Calculated properties

When Fe2Ga9 [I4/mmm] is calculated with r2SCAN, the density is 6.65 g/cm3, the formation energy with respect to competing phases is 102 meV atom⁻¹, the cohesive energy is 3.14 eV per atom and the density of states at the Fermi energy is 0.33 per eV per atom.